Simulation summary

Task: estimate the ωB97X-D3(BJ) result for the reactant complex of the gas-phase ligand exchange Cu(iPr-amd) + Al(N(CH3)2)3 → Cu(N(CH3)2) + Al(N(CH3)2)2(iPr-amd) (singlet; iPr-amd: N,N'-diisopropylacetamidinate).
Answer: r(Al–N) for the bond made in the reaction 3.72 Å and Mayer bond order (MBO) of the Al–N bond created during the reaction 0.00

Task: estimate the ωB97X-D3(BJ) result for the product complex of the gas-phase ligand exchange Cu(iPr-amd) + AlI3 → CuI + Al(iPr-amd)I2 (singlet; iPr-amd: N,N'-diisopropylacetamidinate).
Answer: r(Al–N) for the bond made in the reaction 1.87 Å and Mayer bond order (MBO) of the Al–N bond created during the reaction 1.64